First-principles data

With a learned potential, in random cells that it relaxed and DFT didn't, we obtain for MnCoSi₂ [P2₁] (pair: Co Mn) an E_ord (MLIP energies, cells relaxed with the MLIP and not DFT) of -4 meV atom⁻¹.